| formula | space group | method | calculated energy gap [eV] |
|---|---|---|---|
| hexagonal CrWSi₄N₈ | P6̄m2, no. 187 | hybrid DFT (HSE06) | 0.05 |
| monoclinic Na₂MgSiO₄ | Pc, no. 7 | hybrid DFT (HSE06) | 5.64 |
| orthorhombic Co₄NiPt | Amm2, no. 38 | DFT (r2SCAN) | 0.00 |
| tetragonal Ac₄O₅Te | I4̄m2, no. 119 | hybrid DFT (HSE06) | 1.89 |